Calculated properties

| Compound | Space group | System | Method | Remark | Result |
|---|---|---|---|---|---|
| pristine ($\bar{1}$11) facet of m-ZrO$_2$ | - | surface Zr atom (bonded to 6 O, and to O of the adsorbate; 1.1 Å below the adsorbate-free surface's top heavy atom) beside intact adsorbed SiMe3(OMe), θ = 0.75 nm⁻² | r2SCAN ΔSCF on r2SCAN+rVV10 geometries | its lab check passed, but had no case like this; its calibration, in a metal, may not carry over; at best metastable, as a reacted form is lower; less sure for a transition metal in a compound | binding energy E$_b$ of the zirconium 3d5/2 level with respect to the vacuum level of the surface without adsorbates (calibrated to one measured line) 187.01 eV |
| amorphous gallium zinc oxide with an atomic Ga:Zn ratio of 5:1 | - | Ga atom (bonded to 4 O at 1.83 to 1.90 Å) (the highest in coupling of 3 such), melt-quench model no. 7, without defects | LAK on r2SCAN geometries | such values missed their lab check; a learned potential made the glass | ⁷¹Ga quadrupole coupling constant (C_Q) 20.1 MHz |
| aluminum | No. 225 | substitutional-interstitial Mg-O pair (Mg on the Al site), 108-site supercell, pair separation 4.39 Å, 1 common host neighbor, O coordinated by 4 Al | RPBE on rescaled r2SCAN geometries | not checked against measurements; may not be converged with the k-mesh | E$_b$ (positive if bound) 0.025 eV |
| amorphous gallium zinc oxide with an atomic Ga:Zn ratio of 1:5 | - | Ga atom (neighbours O at 1.84, 1.85 and 1.86 Å; H at 1.62 Å; nearest metal Zn at 3.01 Å; 1.62 Å from the defect) at an O vacancy holding one H (charge +1; as H on metal; the missing O was bonded to 2 Ga and 1 Zn; nearest metals Ga at 1.7 Å, Zn at 2.0 Å, Ga at 2.9 Å, Zn at 3.1 Å and Ga at 3.4 Å) | r2SCAN ΔSCF | not checked against measurements; a learned potential made the glass; without the cell's charged background, about 0.2 eV higher per unit of positive charge | E$_B$(Ga 2p) − ⟨E$_B$(Ga 2p, defect-free film)⟩ 0.46 eV |
| O vacancy decorated with 2 H atoms near the amorphous La$_2$O$_3$/amorphous SiO$_2$ interface | - | 1.6 Å into the a-SiO$_2$ from interface 1 | HSE06 | one site in one model; a nearby site is lower; a lower state of another sort isn't counted; not checked against measurements | binding energy of 2 H relative to free atoms (positive = bound), in charge state +1 before and after 4.58 eV |
| amorphous indium gallium oxide with an atomic In:Ga ratio of 1:5 | - | O atom (bonded to 3 Ga at 1.87 to 1.97 Å), melt-quench model no. 7, without defects | LAK on r2SCAN geometries | such values missed their lab check; a learned potential made the glass | C_Q (e²qQ/h) of ¹⁷O 4.10 MHz |
| pristine molybdenum (110) substrate | - | N atom (in C10H24N3W; bonded to C and W, and to Mo of the surface) of reacted W(NtBu)2(NMe2)2 (split into C10H24N3W (on Mo) and C2H6N (on Mo)), θ = 0.65 nm⁻² | RPBE ΔSCF on r2SCAN+rVV10 geometries | its lab check passed, but had no case like this; other products may be lower | binding energy of the N 1s photoemission line (zero at the Fermi level, calibrated using one measured line) 397.33 eV |
| reaction Ru(EtCp)2* → Ru(cyclo[C(CHCH3)CHCHCHCH])(EtCp)* + H* on Al-terminated RuAl(100) precovered with 4.3 C2H5 per nm² | - | surface cell area 1.61 nm² | r2SCAN+rVV10//rev-vdW-DF2 | the same calculation in rev-vdW-DF2 missed its lab check on clean surfaces' barriers | energy barrier for the surface reaction from the adsorbed initial state 1.71 eV; transition-state energy referenced to the vapour-phase reactant 0.98 eV; E$_{TS}$(covered) − E$_{TS}$(clean), both relative to the gas phase 0.54 eV |
| β-gallium oxide | - | Ca$_\text{Ga}$-In$_\text{Ga}$ associate, charge +1, spin 1, on the Ga site with 6 O at a mean 2.00 Å and the Ga site with 6 O at a mean 2.00 Å, about C1 symmetry, nucleus: O with 2 Ga at 1.90 to 2.07 Å and 1 Ca at 2.31 Å, 3.67 Å from the atom with the most spin | DD-PBE0 on HSE06 geometries | - | isotropic hyperfine parameter a for ¹⁷O -28.1 MHz; anisotropic ¹⁷O hyperfine coupling constant b (A∥ = a + 2b) -63.6 MHz; ¹⁷O NQCC -14.3 MHz; spin-up minus spin-down electron count in the atom's Voronoi cell 0.859 electrons |
| tantalum nitride | No. 189 | diffusion of interstitial Co | r²SCAN | not checked against measurements | diffusion barrier along [001] 1.85 eV; migration barrier in all three dimensions 2.98 eV |
| 4H-silicon carbide | - | As$_\text{Si}$-Cl$_\text{C}$ associate, 4H polytype, q = +1, S = 1/2, C(h)–Si(h) pair, ≈Cs point group | PBEsol on HSE06 geometries | - | combined contribution of all arsenic atoms to the net spin magnetisation 0.00 electrons; combined contribution of all carbon atoms to the net spin magnetisation 0.28 electrons; combined contribution of all chlorine atoms to the net spin magnetisation 0.02 electrons; combined contribution of all silicon atoms to the net spin magnetisation 0.69 electrons |
| dissociation of [Fe(C$_4$H$_5$O$_6$)(H$_2$O)$_4$]⁺ into [Fe(C$_4$H$_4$O$_6$)(H$_2$O)$_3$], H$_2$O and H⁺ in water | - | ligand, in any protonation state: L-tartrate | r2SCAN-D4/SMD//B3LYP-D4 with 12 explicit outer waters | the same calculation in ωB97M-V/SMD missed its lab check; the method's mean absolute error on like measurements is 2.6 log units | acid dissociation exponent at 25 °C -0.1 |
| breaking of the Si-N bond of Si(SiH$_3$)$_3$-NHSiH$_3$ by HF$_2$⁻ in water (silicon-rich nitride cluster model) | - | with 3 extra explicit water molecules and 1 M etchant, via an associative route | ωB97M-V/SMD//B3LYP-D4 | this method missed its lab check | reactant complex (RC) electronic energy relative to infinitely separated reactants -30.4 kJ mol⁻¹; TS1 electronic energy relative to infinitely separated reactants (Si-F bond forming, H transferring) -13.1 kJ mol⁻¹; relative electronic energy of the adduct intermediate (separated reactants set to zero) -60.4 kJ mol⁻¹; electronic energy of the post-reactive complex measured from the reactants at infinite separation -86.5 kJ mol⁻¹ |
| R3m-phase InGaZnO$_4$ doped on the Zn site at Lu/(Lu + Zn) = 11.1 at.% (1.4×10²¹ Lu atoms/cm³) | - | layered Ga/Zn ordering, periodically repeated neutral impurities, r2SCAN lattice of the pure host crystal, spin-orbit coupling not included | r²SCAN | the same calculation in HSE06 missed its lab check | Fermi level position with respect to the valence band edge (E$_F$ − E$_v$) 3.233 eV; blue shift of the absorption edge 1.497 eV; conduction-electron optical mass m$_{opt}$ 0.468 m_0; unscreened plasma frequency 2.00 eV |
| amorphous indium gallium oxide with an atomic In:Ga ratio of 1:2 | - | Ga atom (bonded to 5 O; 3.89 Å from the defect) at an O vacancy holding one H (charge +1; as H on metal; the missing O was bonded to 1 In and 2 Ga; nearest metals Ga at 1.8 Å, Ga at 1.9 Å, In at 2.1 Å, Ga at 3.0 Å and Ga at 3.3 Å) | r²SCAN | not checked against measurements; a learned potential made the glass; without the cell's charged background, about 0.2 eV higher per unit of positive charge; with the core hole its sign may differ | initial-state Ga 1s core-level binding energy shift relative to the Ga average in the defect-free film 0.16 eV; Ga 1s binding energy shift without final-state effects, relative to the same atom in the absence of the defect 0.38 eV |
| fluorinated anatase TiO2(101), with 5.2 terminal F and 5.2 bridging F per nm², after adsorbing 5.2 HF per nm² | - | 1.16 nm² surface cell | HSE06//r2SCAN+rVV10 | a rebuilt layer, which a real surface needn't reach | valence band maximum of the slab's upper half relative to vacuum -10.03 eV; LUMO level of the upper half of the slab relative to vacuum -6.00 eV |
| cubic zinc telluride | - | C$_\text{Zn}$ center, neutral defects at 1e20 cm⁻³ | HSE06 (partly with r2SCAN force constants) + T-matrix and Boltzmann transport | the same calculation in r2SCAN missed its lab check; from a small supercell, whose images affect the defect strongly | lattice thermal conductivity reduction at 300 K 47 %; increase in thermal resistivity at 300 K 50 m K/kW |
| zinc-blende gallium phosphide | No. 216 | V$_\text{P}$ center, charge +3, atom: Ga with 3 P at 2.29 Å, 2.9 Å from the defect | HSE06 ΔSCF on r2SCAN geometries | such values missed their lab check, which had only other elements; one k-point can split like atoms by about 0.3 eV | Ga 2p XPS chemical shift relative to the defect-free host 1.50 eV |
| niobium | No. 229 | diffusion of interstitial Ir | PBEsol on r2SCAN geometries | the same calculation in r2SCAN missed its lab check | height of the highest saddle point above the substitutional configuration of the diffusing atom 4.14 eV |
| amorphous InGaZnO_x (In/Ga/Zn molar ratio 1/4/1) | - | O atom (neighbours Ga at 1.89 Å (which has 4 O), Ga at 1.93 Å (4 O), Ga at 1.93 Å (4 O)), defect-free, melt-quenched sample 1, broadened by 1 eV, energy scale aligned to the experimental peak of ZnO | r2SCAN with half a core hole | such values missed their lab check; a learned potential made the glass | E$_{onset}$ (O K-edge, σ = 0.25 Mb) 533.03 eV; center of gravity of the O K-edge absorption from 528 to 548 eV 538.81 eV; position of the 1st of 2 absorption peaks at the O K edge 536.2 eV; hν at the 2nd of 2 O K-edge absorption maxima 537.8 eV |
| HfO$_2$/SiO$_2$/Si$_{0.75}$Ge$_{0.25}$(001) (channel strained to Si) | - | Hf atom (bonded to 8 O at 2.08 to 2.46 Å; 2.1 Å into the amorphous HfO2 from the SiO2/HfO2 interface nearest the channel's upper face) in a stack | HSE06 ΔSCF | atoms' shifts narrowly missed their lab check; one small model of the interface; the alloy is an ordered stand-in; a final state kept from drawing electrons into an empty level; the frozen core made Hf's shifts 21% too large in test molecules | E$_B$ − ⟨E$_B$⟩ for Hf 4f (average taken inside the amorphous HfO$_2$) 0.35 eV |
| cubic gallium arsenide | - | As$_\text{Ga}$-Zn$_\text{Ga}$ associate, charge-state-specific ground-state geometry | r²SCAN | - | lowest of the three principal elastic dipole components, charge -1, Fermi level pinned to the VBM (positive = lattice dilation) 2.0 eV; middle eigenvalue of the elastic dipole tensor, charge state -1, E$_F$ at the valence band maximum (positive for lattice expansion) 5.5 eV; maximum eigenvalue of the elastic dipole tensor P$_{ij}$ for q = -1 and E$_F$ = E$_{VBM}$ (positive = expansive) 5.9 eV |
| H-terminated Si(100)-(2×1) (one H per dimer atom) | - | band of the Si-Cl stretch of Cl bonded to Si (one mode per cell) at the reacting site after the step Si-H* + HfCl4 → Si-Cl* + HfHCl3, cell area 1.2 nm² | PBEsol | the product may have lower forms | average length of the bonds undergoing the stretching vibration 2.088 Å |
| vacancy-compensated N-doped ZrO$_2$ in the antipolar Pbca phase (anion sites 3.12% N, O sites 1.56% vacant) | - | Zr$_{32}$O$_{61}$N$_2$ supercell in its lowest-energy orientation, clamped to the 0% biaxially strained (111) plane of the polar phase | PBEsol | not checked against measurements | energy relative to the polar orthorhombic Pca2_1 film -8.3 meV per formula unit |